Computed values

- NaLi2AuO2 (space group Pnnm): r²SCAN formation energy -1.4 eV per atom
- Mg$_{5}$SnZn$_{4}$ (space group P4/mmm, no. 123): r²SCAN formation energy -0.1 eV per atom